We ran DFT-HSE06 on a nearest-neighbor Cl_O–Va_Al pair in corundum (Al₂O₃) (charge -1, spin 1/2, about C1 symmetry, nucleus: Al with 6 O at 1.82 to 1.99 Å, 1.93 Å from the atom with the most spin) (remark: the sign means little, as η is near 1) and found that its ²⁷Al quadrupolar coupling constant is 3.02 MHz and its η is 0.94.